DFT results

RPA+ on r2SCAN's orbitals run on Al2O3, S migration by the interstitial mechanism, corundum, charge +2 (remark: this method missed its lab check) finished: migration barrier (in all three dimensions) = 2.33 eV
HSE06 run on polar orthorhombic hafnium(IV) oxide, H_i migration, q = +1 (remark: this method missed its lab check) finished: migration barrier (along [0 0 1]) = 0.83 eV
r2SCAN run on zinc-blende gallium monophosphide (F-43m), Ge_i migration, q = +2 finished: migration barrier (in all three dimensions) = 1.28 eV
r2SCAN on a learned potential's paths run on Zr3O (R-3c), O migration by the interstitial mechanism, path: the easiest finished: migration barrier = 1.75 eV
HSE06 run on rutile titanium(IV) oxide (P4_2/mnm), Ti-vacancy-assisted migration of Ti-site Al, q = -5 (remark: The guest and the vacancy have formal charges of one sign, so they may repel, and be kept together only by the definition) finished: migration barrier (in all three dimensions) = 1.54 eV, top of the highest hop in which the guest moves = 1.54 eV
r2SCAN run on SiC, Pt migration by the interstitial mechanism, 4H, charge +2 (remark: this method missed its lab check) finished: migration barrier (within the (0 0 1) plane) = 1.91 eV
r2SCAN+rVV10 on a learned potential's paths run on tetragonal Bi2Sr2Ba2O (I4/mmm), Ba_i migration, ion charge: 2, path: the easiest finished: migration barrier = 1.04 eV
r2SCAN on a learned potential's paths run on tetragonal Al3Ru2 (I4/mmm), Al vacancy diffusion, path: the easiest finished: migration barrier = 0.92 eV
CCSD(T) embedded in RPA+ run on rutile germanium(IV) oxide, N_i migration, q = -1 (remark: this method missed its lab check) finished: migration barrier (in all three dimensions) = 2.19 eV
HSE06 run on zinc-blende ZnTe, Sn_i migration, q = +2 (remark: this method missed its lab check) finished: migration barrier (in all three dimensions) = 1.00 eV
RPA+ on r2SCAN's orbitals run on Y2O3, As migration by the interstitial mechanism, bixbyite, charge +3 (remark: this method missed its lab check) finished: migration barrier (in all three dimensions) = 2.12 eV
HSE06 run on zinc-blende ZnS, Zn-vacancy-assisted migration of Zn-site Mg, q = -2 (remark: this method missed its lab check) finished: migration barrier (in all three dimensions) = 1.29 eV
RPA+ on HSE06's orbitals run on wurtzite zinc monoxide, Zn-vacancy-assisted migration of Zn-site Ni, q = -2, unpaired electrons: 2 (remark: this method missed its lab check) finished: migration barrier (within the (0 0 1) plane) = 1.03 eV
r2SCAN run on hexagonal boron nitride, Cu_i migration, q = 0, unpaired electrons: 1 (remark: this method missed its lab check) finished: migration barrier (within the (0 0 1) plane) = 0.20 eV
HSE06 run on GaN, N migration by the vacancy mechanism, wurtzite, charge +3 (remark: not checked against measurements) finished: migration barrier (one hop, over the second shortest distance, 3.18 Å) = 2.58 eV
HSE06 run on WS2 (P63/mmc), H migration by the interstitial mechanism, bulk 2H, charge -1 (remark: r2SCAN's barrier changed by -0.10 eV from the smaller supercell to the larger, so it may not be converged in the cell's size) finished: migration barrier (within the (0 0 1) plane) = 0.50 eV